First-principles data

InF3 (01-12), reaction In(C2H5)* + 2 F* → In vacancy + InF2(C2H5)(g) at a top In atom (originally bonded to 6 F), 1.17 nm² supercell by r2SCAN+rVV10 (remark: not checked against measurements; a state may be metastable) => desorption energy of the etch product 4.00 eV
NiCl2(10-14), reaction Ni(PMe3)* + 2 Cl* → Ni vacancy + NiCl2(PMe3)(g) at a top Ni atom (originally bonded to 5 Cl), 1.44 nm² cell by r2SCAN+rVV10 (remark: not checked against measurements; a structure isn't fully relaxed; another spin state is close in energy) => desorption energy of the etch product 3.34 eV
δ-ZnCl2 (100) slab, reaction Zn(Me2amd)* + Cl* → Zn vacancy + ZnCl(Me2amd)(g) (Me2amd = N,N'-dimethylacetamidinate) at a top Zn atom (originally bonded to 4 Cl), 1.82 nm² supercell by rev-vdW-DF2//r2SCAN+rVV10 (remark: not checked against measurements) => desorption energy of the etch product 2.45 eV
bare MgO(100), reaction Mg(CH3COO)2* + 2 H* (on O) → Mg vacancy holding 2 H + Mg(CH3COO)2(g) at a top Mg atom (originally bonded to 5 O), 1.41 nm² cell by r2SCAN+rVV10 (remark: not checked against measurements; a state may be metastable) => desorption energy of the etch product 3.14 eV
fluorinated m-HfO2(-111), F areal density 18.3 × 10¹⁴ cm⁻², reaction Hf(acnac)2* + 2 F* → Hf vacancy + HfF2(acnac)2(g) (acnac = 4-iminopent-2-en-2-olate) at a top Hf atom (originally bonded to already come out onto the surface, 6.3 Å from its site, and has 6 F), restructured surface, 1.31 nm² supercell by HSE06-D3(BJ)//r2SCAN+rVV10 (remark: not checked against measurements; the surface has many rebuilt forms, and lower ones may exist; the surface is metastable, as it has a lower form) => desorption energy of the etch product 4.15 eV
clean m-HfO2(-111), reaction Hf(acac)4* + 4 H* (on O) → Hf vacancy holding 4 H + Hf(acac)4(g) at a top Hf atom (originally bonded to 6 O), 1.31 nm² supercell by RPBE//r2SCAN+rVV10 (remark: not checked against measurements; a state may be metastable; crowded by its periodic images) => desorption energy of the etch product -1.26 eV
HfF4(100) carrying one additional HfF4 formula unit, reaction HfH* + 3 F* → HfHF3(g) at the added Hf atom (originally bonded to 6 F), 1.52 nm² supercell by RPBE//r2SCAN+rVV10 (remark: not checked against measurements) => desorption energy of the etch product -0.48 eV
ZnF2 (110), reaction Zn(CO)2* + 2 F* → Zn vacancy + ZnF2(CO)2(g) at a top Zn atom (originally bonded to 5 F), 1.65 nm² supercell by ωB97M-V//r2SCAN+rVV10 (remark: not checked against measurements; a state may be metastable) => desorption energy of the etch product 3.05 eV
β-ZrF4(100) bearing one additional ZrF4 unit, reaction Zr(Me2amd)* + 3 F* → ZrF3(Me2amd)(g) (Me2amd = N,N'-dimethylacetamidinate) at the added Zr atom (originally bonded to 6 F), 1.54 nm² supercell by RPBE//r2SCAN+rVV10 (remark: not checked against measurements) => desorption energy of the etch product -0.01 eV
α-AlF3(01-12) with one added AlF3 unit, reaction Al(acac)3* → Al(acac)3(g) at the added Al atom (originally bonded to 5 F), 1.92 nm² cell by rev-vdW-DF2//r2SCAN+rVV10 (remark: not checked against measurements; a state may be metastable; crowded by its periodic images) => desorption energy of the etch product 3.12 eV
LaF3(0001), reaction La(N2H4)* + 3 F* → La vacancy + LaF3(N2H4)(g) at a top La atom (originally bonded to 9 F), 1.33 nm² cell by rev-vdW-DF2//r2SCAN+rVV10 (remark: not checked against measurements) => desorption energy of the etch product 5.30 eV
bare a-Al2O3, reaction Al(acac)3* + 3 H* (on O) → Al vacancy holding 3 H + Al(acac)3(g) at a top Al atom (originally bonded to 3 O), 1.11 nm² supercell by ωB97M-V//r2SCAN+rVV10 (remark: not checked against measurements; crowded by its periodic images; one patch of a glass that a learned potential made) => desorption energy of the etch product 2.82 eV
ScF3(100) at its fivefold site, reaction Sc(acac)3* → Sc vacancy + Sc(acac)3(g) at a top Sc atom (originally bonded to 5 F), 1.62 nm² supercell by RPBE//r2SCAN+rVV10 (remark: not checked against measurements; a state may be metastable; includes a rearrangement of the surface; the vacancy's form may be peculiar to r2SCAN+rVV10) => desorption energy of the etch product -0.34 eV
(10-10) surface of fluorinated wurtzite-type ZnO, 11.9 F atoms/nm², reaction Zn(Me2amd)* + F* → Zn vacancy + ZnF(Me2amd)(g) (Me2amd = N,N'-dimethylacetamidinate) at a top Zn atom (originally bonded to 4 F and 1 O), 1.34 nm² supercell by r2SCAN+rVV10 (remark: not checked against measurements; the surface is metastable, as it has a lower form) => desorption energy of the etch product 3.12 eV
fluorinated β-Ga2O3(010) with 11.6 F/nm², reaction Ga(DME)* + 3 F* → Ga vacancy + GaF3(DME)(g) (DME = 1,2-dimethoxyethane) at a top Ga atom (originally bonded to 3 F and 2 O), 1.37 nm² supercell by HSE06-D3(BJ)//r2SCAN+rVV10 (remark: not checked against measurements; the surface is metastable, as it has a lower form) => desorption energy of the etch product 4.87 eV
CoCl2(10-14) carrying one additional CoCl2 formula unit, reaction Co(CH3)* + Cl* → CoCl(CH3)(g) at the added Co atom (originally bonded to 4 Cl), 1.49 nm² supercell by rev-vdW-DF2//r2SCAN+rVV10 (remark: not checked against measurements; another spin state is close in energy; its electronic state is in doubt) => desorption energy of the etch product 1.40 eV